C2H2 on O/Rh(111) at an O precoverage of 11.9 atoms/nm², lateral cell area: 1.01 nm² by optB88-vdW//rev-vdW-DF2 (remark: the same calculation in rev-vdW-DF2 missed its lab check on clean surfaces; the layer rearranges into a higher form than its reference, and a lower one may exist) → adsorption energy (negative if bound) -1.47 eV, change in adsorption energy from the clean surface (positive if weaker) 1.25 eV
CF(ads) on a-Al2O3, OH site density 7.2 /nm², 0.90 intact molecules per nm² by RPBE-D3//r2SCAN+rVV10 (remark: not checked against measurements; one small patch, and a learned potential made the glass; the surface is metastable, as it has a lower form; at best metastable, as a reacted form is lower in r2SCAN+rVV10; a bond of the surface opens) → adsorption energy (negative if bound) -1.40 eV
Hf(NEt2)4 adsorbed on amorphous Si3N4 with 4.3 NH2 and 4.3 NH per nm², coverage 0.43 per nm², intact by ωB97M-V//r2SCAN+rVV10 (remark: not checked against measurements; one small patch, and a learned potential made the glass; the surface is metastable, as it has a lower form) → adsorption energy (negative if bound) -1.28 eV
HCl/fluorinated β-Ga2O3(010) (F_t 2.9 nm⁻², F_br 8.7 nm⁻²), 0.73 intact molecules per nm² by RPBE-D3//r2SCAN+rVV10 (remark: not checked against measurements; partly dissociated, with a bond stretched by over 18%; the surface is metastable, as it has a lower form) → adsorption energy (negative if bound) -0.67 eV
SiClI3 adsorbed on the Si-terminated TaSi2(10-12) surface by rev-vdW-DF2 (remark: this method missed its lab check) → adsorption energy (negative if bound) -0.73 eV, formation energy (against HCl(g), SiH4(g), HI(g) and H2(g)) -3.48 eV
Al(NMe2)3 adsorbed on bare W(110), 0.88 intact molecules per nm² by rev-vdW-DF2 (remark: the same calculation in r2SCAN+rVV10 missed its lab check; counts from the monomer, though the vapour can be largely dimers) → adsorption energy (negative if bound) -3.35 eV
cyclo[CH2CH2CH2CH2CH2CH2] on Si-terminated tetragonal WSi2(112) by RPBE//rev-vdW-DF2 (remark: the same calculation in rev-vdW-DF2 missed its lab check) → adsorption energy (negative if bound) 0.25 eV, formation energy (against CH4(g) and H2(g)) 4.96 eV
EtI adsorbed on bare Cu2O(111), coverage 0.81 per nm², intact by r2SCAN+rVV10 (remark: not checked against measurements) → adsorption energy (negative if bound) -1.32 eV